Computed values

compound	space group	theory	average volume per atom [A^3/atom]
KTlCdHfS4	I222	PBEsol	24.5
ScPd6Sn2	P-62m	HSE06	16.8